formula & space group & functional & ΔH$_f$ [eV/atom] \\
\hline
Ba3InRh2O9 & P63/mmc & DFT-r2SCAN & -1.99 \\
Rb2SbOF5 & I4mm & DFT-r2SCAN & -2.62 \\
triclinic V$_2$HgTlBr$_8$ & P1, #1 & r2SCAN+U+rVV10 & -0.77 \\
orthorhombic Rh$_2$MoW & Pmm2, #25 & DFT-r2SCAN & -0.17 \\
C14H8Cl4N2OS & P-1 & r2SCAN+rVV10 & -0.05 \\
monoclinic InK$_3$Rb$_2$I$_6$ & C2/m, #12 & r2SCAN+rVV10 & -1.49 \\
orthorhombic ScMnSr$_2$Se$_5$ & Cmc2$_1$, #36 & r2SCAN+rVV10 & -1.78 \\
orthorhombic PuU$_2$O$_6$ & Immm, #71 & r2SCAN+U & -3.69 \\
monoclinic TiCuCsSe$_3$ & P2$_1$/m, #11 & r2SCAN+rVV10 & -1.17 \\
rhombohedral ZrSc$_3$K$_3$S$_8$ & R$\bar{3}$m, #166 & DFT-r2SCAN & -2.01 \\
tetragonal ZnRh$_2$Sc & P4/mmm, #123 & DFT-r2SCAN & -0.83 \\
orthorhombic PtLaGeSi & Cmcm, #63 & DFT-r2SCAN & -1.11 \\
hexagonal GaCoSc & P6$_3$/mmc, #194 & DFT-r2SCAN & -0.42 \\
tetragonal Al$_4$OsAcSi$_2$ & P4/mmm, #123 & DFT-r2SCAN & -0.50 \\
Sr2Mg3Zn4Al & P-4m2 & DFT-r2SCAN & -0.14 \\
orthorhombic PtNi$_3$ & Cmcm, #63 & DFT-r2SCAN & -0.01 \\